{"compound": "Ti2GeO6", "space_group": "C222", "method": "DFT-PBEsol", "remark": "doubtful: the cell and its end members may not have kept one structure", "mixing energy relative to TiO₂ and GeO₂ in the P6222 structure [meV per atom]": -19.22}
{"compound": "TiGe₂O₆", "space_group": "C222", "method": "DFT (LDA)", "remark": "doubtful: the cell and its end members may not have kept one structure", "mixing energy relative to TiO₂ and GeO₂ in the P6222 structure [meV per atom]": -16.18}